{"compound": "Tl3Hf/a-SiO2 stack", "method": "r²SCAN", "remark": "a learned potential made the glass", "effective work function [eV]": 3.796, "work function of the parted electrode [eV]": 3.728, "unrelaxed work of separation [J/m²]": 0.078}
{"compound": "Cd3Bi/a-ZrO2 stack", "method": "r²SCAN", "remark": "a learned potential made the glass; this method failed a lab check: effective work function on HfO₂", "effective work function [eV]": 4.029}
{"compound": "FeMo/a-ZrO2 stack", "method": "r²SCAN", "remark": "a learned potential made the glass; this method failed a lab check: effective work function on HfO₂", "effective work function [eV]": 4.110}
{"compound": "Co3Fe/a-Al2O3 stack", "method": "r²SCAN", "remark": "a learned potential made the glass; this method failed a lab check: effective work function on HfO₂", "effective work function [eV]": 4.432}
{"compound": "largely disordered Zr3Ir/a-HfO2 stack, with 7 interfacial O atoms per nm²", "method": "r²SCAN", "remark": "a learned potential made the glass; this method failed its lab check", "effective work function [eV]": 3.467}
{"compound": "Ta3Si/a-ZrO2 stack", "method": "r²SCAN", "remark": "a learned potential made the glass; this method failed a lab check: effective work function on HfO₂", "effective work function [eV]": 4.034}
{"compound": "Zr3Ir/a-ZrO2 stack", "method": "r²SCAN", "remark": "a learned potential made the glass; this method failed a lab check: effective work function on HfO₂", "effective work function [eV]": 3.678}
{"compound": "crystalline AlW on amorphous HfO2 with 4.5 O/nm² between them", "method": "r²SCAN", "remark": "a learned potential made the glass; this method failed its lab check", "effective work function [eV]": 3.878}
{"compound": "crystalline Cu3Pt/a-ZrO2 stack, with 7 interfacial O atoms per nm²", "method": "r²SCAN", "remark": "a learned potential made the glass; this method failed its lab check", "effective work function [eV]": 5.774}
{"compound": "largely disordered PbTa on amorphous Al2O3 with 4.5 O/nm² between them", "method": "r²SCAN", "remark": "a learned potential made the glass; this method failed its lab check", "effective work function [eV]": 4.270}
{"compound": "crystalline MoW/a-ZrO2 stack", "method": "r²SCAN", "remark": "a learned potential made the glass; this method failed its lab check", "effective work function [eV]": 3.945}
{"compound": "Ag3Mo/a-HfO2 stack", "method": "r²SCAN", "remark": "a learned potential made the glass; this method failed a lab check: effective work function on HfO₂", "effective work function [eV]": 4.021}
{"compound": "crystalline Pd3Ir/a-Al2O3 stack, with 4.5 interfacial O atoms per nm²", "method": "r²SCAN", "remark": "a learned potential made the glass; this method failed its lab check", "effective work function [eV]": 6.081}
{"compound": "crystalline W3YN4/a-ZrO2 stack, with 4.5 interfacial O atoms per nm²", "method": "r²SCAN", "remark": "a learned potential made the glass; this method failed its lab check", "effective work function [eV]": 4.086}
{"compound": "crystalline Mo3Ru/a-HfO2 stack, with 4.5 interfacial O atoms per nm²", "method": "r²SCAN", "remark": "a learned potential made the glass; this method failed its lab check", "effective work function [eV]": 4.551}
{"compound": "Ni3Ru/a-Al2O3 stack", "method": "r²SCAN", "remark": "a learned potential made the glass; this method failed a lab check: effective work function on HfO₂", "effective work function [eV]": 4.499}
{"compound": "Pt3Ir/a-HfO2 stack", "method": "r²SCAN", "remark": "a learned potential made the glass; this method failed a lab check: effective work function on HfO₂", "effective work function [eV]": 4.995}
{"compound": "crystalline HfSc/a-Al2O3 stack, with 7 interfacial O atoms per nm²", "method": "r²SCAN", "remark": "a learned potential made the glass; this method failed its lab check", "effective work function [eV]": 3.181}
{"compound": "crystalline Ir3Pt on amorphous HfSiO4 with 4.5 O/nm² between them", "method": "r²SCAN", "remark": "a learned potential made the glass; this method failed its lab check", "effective work function [eV]": 6.151}
{"compound": "crystalline MoC/a-HfSiO4 stack, with 2 interfacial O atoms per nm²", "method": "r²SCAN", "remark": "a learned potential made the glass; this method failed its lab check", "effective work function [eV]": 4.484}
{"compound": "crystalline MoTaC2 on amorphous Al2O3 with 4.5 O/nm² between them", "method": "r²SCAN", "remark": "a learned potential made the glass; this method failed its lab check", "effective work function [eV]": 4.640}
{"compound": "IrRu/a-HfO2 stack", "method": "r²SCAN", "remark": "a learned potential made the glass; this method failed a lab check: effective work function on HfO₂", "effective work function [eV]": 4.470}
{"compound": "Bi/a-Al2O3 stack", "method": "r²SCAN", "remark": "a learned potential made the glass; this method failed a lab check: effective work function on HfO₂", "effective work function [eV]": 4.315}
{"compound": "crystalline Zr3Ag/a-Al2O3 stack", "method": "r²SCAN", "remark": "a learned potential made the glass; this method failed its lab check", "effective work function [eV]": 3.758}
{"compound": "largely disordered CaNb/a-HfO2 stack", "method": "r²SCAN", "remark": "a learned potential made the glass; this method failed its lab check", "effective work function [eV]": 3.333}
{"compound": "Os on amorphous Al2O3", "method": "r²SCAN", "remark": "a learned potential made the glass; this method failed a lab check: effective work function on HfO₂", "effective work function [eV]": 4.495}
{"compound": "crystalline W3ZrN4 on amorphous Al2O3 with 4.5 O/nm² between them", "method": "r²SCAN", "remark": "a learned potential made the glass; this method failed its lab check", "effective work function [eV]": 5.018}
{"compound": "AlNi/a-HfO2 stack", "method": "r²SCAN", "remark": "a learned potential made the glass; this method failed a lab check: effective work function on HfO₂", "effective work function [eV]": 3.797}
{"compound": "MnNi on amorphous Al2O3", "method": "r²SCAN", "remark": "a learned potential made the glass; this method failed a lab check: effective work function on HfO₂", "effective work function [eV]": 4.545}
{"compound": "Ru3Mg/a-ZrO2 stack", "method": "r²SCAN", "remark": "a learned potential made the glass; this method failed a lab check: effective work function on HfO₂", "effective work function [eV]": 3.821}
{"compound": "MoSi/a-Al2O3 stack", "method": "r²SCAN", "remark": "a learned potential made the glass; this method failed a lab check: effective work function on HfO₂", "effective work function [eV]": 4.388}
{"compound": "Sb3Si on amorphous Al2O3", "method": "r²SCAN", "remark": "a learned potential made the glass; this method failed a lab check: effective work function on HfO₂", "effective work function [eV]": 4.557}